reaction Ru(dmbd)(CO)3* → Ru(dmbd)(CO)2* + CO* on Ru(10-15) precovered with 11.8 H per nm², 1.69 nm² cell, dmbd: 2,3-dimethylbutadiene by rev-vdW-DF2 -> Ru-C distance in the transition state (breaking bond) 2.63 Å, magnitude of the transition state's imaginary frequency (rigid slab) 34 cm-1, net Bader charge on the adsorbate in the transition state -1.17 e, zero-point correction to the forward barrier 0.01 eV